Calculated properties

r²SCAN+rVV10 shifted to the HSE06 gap predicts that Na$_{2}$BaCeBr$_{8}$ [P2/m] has a calculated absorption onset relative to the band gap of 0.32 eV, an E$_{onset}$ (direct absorption, α = 10/μm) of 2.72 eV, a 589 nm absorption coefficient due to k-conserving transitions of 1.5 per μm and an ideal solar cell efficiency for a 0.5 μm thick absorber with direct absorption only of 21.7 %.
r²SCAN+rVV10 predicts that RbKZrBr$_{6}$ [P-31c] has a number of electrons in occupied 4p states per Rb atom of 6.0, an occupied Rb 4p band centre relative to the VBM of -9.10 eV, a number of electrons in occupied 3p states per K atom of 6.0, an occupied K 3p band centre relative to the VBM of -11.77 eV, a number of electrons in occupied 4d states per Zr atom of 2.5 and a number of electrons in occupied 4p states per Br atom of 5.5.
r2SCAN predicts that La2Pd6In [P-3m1] has a rigidity modulus of 30.9 GPa, a Young's modulus (Y) of 84.5 GPa, a lateral contraction ratio ν of 0.37, a ρ of 9.48 g/cm³, a bulk modulus of elasticity of 104 GPa and an A^U of 0.85.
r²SCAN+rVV10 gives CaTiBi3 [Pbcm] a calculated band gap of 0.00 eV.
r2SCAN gives K4SrPu3O12 [Im-3m] a distance between the nearest plutonium and oxygen atoms of 1.89 Å, a distance between the nearest strontium and oxygen atoms of 2.41 Å and a distance between the nearest potassium and oxygen atoms of 3.04 Å.
r²SCAN+rVV10 predicts that BaAsS$_{3}$ [P2$_{1}$/c] has an elastic stiffness C46 of -4.4 GPa.
r2SCAN gives HfZrAs$_{2}$S$_{2}$ [Imm2] a bare Drude plasma energy of 1.84 eV, a smallest eigenvalue of the unscreened plasma frequency tensor of 0.87 eV, a lowest-energy plasmon of 20.28 eV, a solar absorptance at zero transmittance of 57 %, a luminous transmittance of a 10 nm thick film of 29 % and a width of the hyperbolic frequency range of 0.21 eV.
r2SCAN predicts that ScRuIrGa [F-43m] has a Fermi-level density of states of 0.68 per eV per atom.
HSE06 predicts that TaMnIrGa [F-43m] has a calculated band gap of 0.91 eV.
r2SCAN gives LaCo$_{2}$P$_{2}$ [P4/nmm] a number of electrons in occupied 5d states per La atom of 2.4, a number of electrons in occupied 4f states per La atom of 0.3, a DOS-weighted average of E − E$_{F}$ over occupied La 4f states of -1.98 eV, a number of electrons in occupied 3d states per Co atom of 7.9, a DOS-weighted average of E − E$_{F}$ over occupied Co 3d states of -1.78 eV and a number of electrons in occupied 3p states per P atom of 3.7.
r2SCAN predicts that Mg$_{3}$Rh$_{2}$Cu [Cmmm] has a Fermi-level density of states of 0.19 per eV per atom.
r²SCAN+rVV10 predicts that CaLaSb$_{4}$ [Cmmm] has a rigidity modulus of 22.8 GPa, a Young's modulus (Y) of 59.7 GPa, a lateral contraction ratio ν of 0.31, a ρ of 5.64 g/cm³, a bulk modulus of elasticity of 52.1 GPa and an A^U of 0.57.